r²SCAN+rVV10 predicts that K4Na2BiP in #187 has an electron density of states mass of 0.13 m_e, an effective density of conduction states at 300 K of 1.2e+18 per cm³, a distance to the next conduction band of 1.96 eV, a hole mass of 1.9 m_e, a hole density of states mass of 3.8 m_e and an effective density of valence states at 300 K of 1.9e+20 per cm³.

r²SCAN+rVV10 predicts that Na2TbYSe4 in #10 has an electron density of states mass of 1.3 m_e, an effective density of conduction states at 300 K of 3.6e+19 per cm³, a distance to the next conduction band of 0.00 eV, a hole mass of 0.78 m_e, a hole density of states mass of 1.5 m_e and an effective density of valence states at 300 K of 4.7e+19 per cm³.

r²SCAN gives La11Y5O24 in #5 an electron density of states mass of 0.66 m_e, an effective density of conduction states at 300 K of 1.4e+19 per cm³, a distance to the next conduction band of 0.68 eV, a hole mass of 2.3 m_e, a hole density of states mass of 1.9 m_e and an effective density of valence states at 300 K of 6.3e+19 per cm³.

r²SCAN predicts that LaBePuN3 in #2 has an electron density of states mass of 1.2 m_e, an effective density of conduction states at 300 K of 3.2e+19 per cm³, a distance to the next conduction band of its spin of 0.05 eV, a distance to the conduction bottom of the other spin of 0.27 eV, a hole mass of 9.7 m_e and a hole density of states mass of 8.7 m_e.

r²SCAN gives GaH2P3O10 in P21/c an electron density of states mass of 0.54 m_e, an effective density of conduction states at 300 K of 1e+19 per cm³, a distance to the next conduction band of 0.87 eV, a hole mass of 35 m_e, a hole density of states mass of 20 m_e and an effective density of valence states at 300 K of 2.3e+21 per cm³.

r²SCAN predicts that PbRuF6 in #2 has an electron density of states mass of 4.7 m_e, an effective density of conduction states at 300 K of 2.5e+20 per cm³, a distance to the next conduction band of its spin of 0.01 eV, a distance to the conduction bottom of the other spin of 1.20 eV, a hole mass of 3.0 m_e and a hole density of states mass of 3.3 m_e.

r²SCAN+rVV10 predicts that NaLaTeS in #166 has an electron density of states mass of 3.7 m_e, an effective density of conduction states at 300 K of 1.8e+20 per cm³, a distance to the next conduction band of 0.62 eV, a hole mass of 2.0 m_e, a hole density of states mass of 4.7 m_e and an effective density of valence states at 300 K of 2.6e+20 per cm³.

r²SCAN gives Na3Sc2InO6 in #12 an electron density of states mass of 0.49 m_e, an effective density of conduction states at 300 K of 8.6e+18 per cm³, a distance to the next conduction band of 1.28 eV, a hole mass of 3.8 m_e, a hole density of states mass of 4.6 m_e and an effective density of valence states at 300 K of 2.4e+20 per cm³.

r²SCAN gives Sr5Ti2N6 in #15 an electron density of states mass of 0.65 m_e, an effective density of conduction states at 300 K of 1.3e+19 per cm³, a distance to the next conduction band of 0.23 eV, a hole mass of 2.7 m_e, a hole density of states mass of 5.4 m_e and an effective density of valence states at 300 K of 3.1e+20 per cm³.

r²SCAN+rVV10 gives In4SnS4 in #205 an electron density of states mass of 0.19 m_e, an effective density of conduction states at 300 K of 2.1e+18 per cm³, a distance to the next conduction band of 0.68 eV, a hole mass of 1.7 m_e, a hole density of states mass of 3.4 m_e and an effective density of valence states at 300 K of 1.5e+20 per cm³.

r²SCAN predicts that Ca2TaWN5 in #36 has an electron density of states mass of 3.8 m_e, an effective density of conduction states at 300 K of 1.9e+20 per cm³, a distance to the next conduction band of 0.00 eV, a hole mass of 1.7 m_e, a hole density of states mass of 3.5 m_e and an effective density of valence states at 300 K of 1.7e+20 per cm³.

r²SCAN+U gives YFeF5 in #15 an electron density of states mass of 25 m_e, an effective density of conduction states at 300 K of 3.1e+21 per cm³, a distance to the next conduction band of its spin of 0.11 eV, a hole density of states mass of 30 m_e, an effective density of valence states at 300 K of 4.1e+21 per cm³ and a distance to the next valence band of its spin of 1.81 eV.

r²SCAN+rVV10 gives Rb3Bi3SnS8 in #166 an electron density of states mass of 0.54 m_e, an effective density of conduction states at 300 K of 9.8e+18 per cm³, a distance to the next conduction band of 0.52 eV, a hole mass of 1.8 m_e, a hole density of states mass of 8.8 m_e and an effective density of valence states at 300 K of 6.5e+20 per cm³.

r²SCAN+rVV10 gives RbLiTeS3 in Cmcm an electron density of states mass of 1.3 m_e, an effective density of conduction states at 300 K of 3.8e+19 per cm³, a distance to the next conduction band of 2.33 eV, a hole mass of 0.24 m_e, a hole density of states mass of 0.53 m_e and an effective density of valence states at 300 K of 9.6e+18 per cm³.

r²SCAN gives NaTl2Al3F12 in #166 an electron density of states mass of 6.4 m_e, an effective density of conduction states at 300 K of 4.1e+20 per cm³, a distance to the next conduction band of 0.26 eV, a hole mass of 17 m_e, a hole density of states mass of 25 m_e and an effective density of valence states at 300 K of 3.2e+21 per cm³.

r²SCAN+rVV10 gives C9H12BIO5 in #2 an electron density of states mass of 13 m_e, an effective density of conduction states at 300 K of 1.2e+21 per cm³, a distance to the next conduction band of 0.01 eV, a hole mass of 3.6 m_e, a hole density of states mass of 5.1 m_e and an effective density of valence states at 300 K of 2.9e+20 per cm³.